1. Au2O (Imma): HSE calculated electronic band gap 0.91 eV
2. SnCl₃Br (Pmn2₁), at 1 GPa: r2SCAN+D3(BJ) calculated min. direct gap 3.279 eV